formula	case	theory	remark	reaction enthalpy at 298 K [eV]
heterogeneous reaction MoF5(gas) + 5 SiH(CH3)3(gas) → Mo(solid) + 5 SiF(CH3)3(gas) + 5/2 H2(gas)	-	ωB97M-V with measured sublimation enthalpies	this method missed its lab check	-7.94
reaction Ru(C6H6)(tmm)(g) + 11 O3(g) → Ru(s) + C6H6(g) + 4 CO2(g) + 11 O2(g) + 3 H2O(g)	tmm: trimethylenemethane	ωB97M-V with measured sublimation enthalpies	this method missed its lab check	-46.84